First-principles data

Compound & Space group & Method & Result \\
\hline
Ti2IrPd & P4/mmm & r²SCAN & bulk modulus 197 GPa \\
Cu(BF4)F & C2/c & r2SCAN+U & nearest-neighbour B–F distance 1.39 Å; nearest-neighbour Cu–F distance 1.85 Å \\